{"compound": "orthorhombic V3SiC", "space_group": "No. 62", "system": "(001) face, d_slab = 5.6 Å", "method": "HSE06", "remark": "doubtful: it includes the strain energy of another functional's geometry", "surface energy [J/m²]": 3.0}
{"compound": "Ge2Te2S", "space_group": "Cmc21", "system": "(100) surface, 3.8 Å film", "method": "r²SCAN", "remark": "doubtful: it includes the strain energy of another functional's geometry", "surface energy [J/m²]": 0.1}
{"compound": "KCN", "space_group": "Pmmn", "system": "(001) surface, 5.3 Å film", "method": "HSE06", "surface energy [J/m²]": 0.3}
{"compound": "hexagonal Ti2Sn", "space_group": "No. 194", "system": "(10-10) face, d_slab = 16.3 Å", "method": "r2SCAN-L", "remark": "doubtful: it includes the strain energy of another functional's geometry", "surface energy [J/m²]": 1.7}
{"compound": "orthorhombic NbW2Mo3", "space_group": "No. 65", "system": "(010) face, d_slab = 9.5 Å", "method": "PET-OMAD-S (machine-learned potential)", "surface energy [J/m²]": 4.0}
{"compound": "rhombohedral MgHg2ZnS4", "space_group": "No. 160", "system": "(11-20) face, d_slab = 10.1 Å", "method": "PBEsol", "surface energy [J/m²]": 0.4}
{"compound": "Ce2Fe2O3S2", "space_group": "I4/mmm", "system": "(100) surface, 5.8 Å film", "method": "PBEsol", "surface energy [J/m²]": 1.0}
{"compound": "tetragonal Ba2SrMg", "space_group": "No. 123", "system": "(110) face, d_slab = 18.3 Å", "method": "PBEsol", "surface energy [J/m²]": 0.4}
{"compound": "hexagonal YTlSSe", "space_group": "No. 186", "system": "(11-20) face, d_slab = 4.0 Å", "method": "SevenNet-0 (machine-learned potential)", "surface energy [J/m²]": 0.4}
{"compound": "orthorhombic Ag3PTe4", "space_group": "No. 31", "system": "(100) face, d_slab = 4.3 Å", "method": "HSE03", "remark": "doubtful: it includes the strain energy of another functional's geometry", "surface energy [J/m²]": 0.3}
{"compound": "YbRu2Ge2", "space_group": "I4/mmm", "system": "(100) surface, 6.3 Å film", "method": "MACE-MPA-0 (machine-learned potential)", "surface energy [J/m²]": 1.7}
{"compound": "TiNi2Al5", "space_group": "I4/mmm", "system": "(100) surface, 3.9 Å film", "method": "SG4", "remark": "doubtful: it includes the strain energy of another functional's geometry", "surface energy [J/m²]": 2.1}
{"compound": "tetragonal CaPdBN", "space_group": "No. 129", "system": "(100) face, d_slab = 5.6 Å", "method": "PBEsol", "surface energy [J/m²]": 1.5}
{"compound": "cubic Ba2MgSO6", "space_group": "No. 225", "system": "(110) face, d_slab = 11.0 Å", "method": "PBEsol", "surface energy [J/m²]": 1.0}
{"compound": "monoclinic Hg2Zn2S3Se", "space_group": "No. 8", "system": "(010) face, d_slab = 6.0 Å", "method": "PBEsol", "surface energy [J/m²]": 0.3}
{"compound": "Zr2Si", "space_group": "P-62m", "system": "(10-10) surface, 12.7 Å film", "method": "AM05", "remark": "doubtful: it includes the strain energy of another functional's geometry", "surface energy [J/m²]": 2.2}